DFT results

[GGA-PBEsol] SnGa2Co2 in P-3m1: elastic stiffness coefficient c33 = 291.7 GPa, elastic stiffness coefficient c44 = 50.05 GPa, Poisson's ratio from the Hill-averaged bulk and shear moduli = 0.313, longitudinal sound velocity v_l (polycrystalline) = 5.165 km/s, polycrystalline transverse sound velocity = 2.696 km/s, Debye temperature Θ_D from the average sound velocity = 367.0 K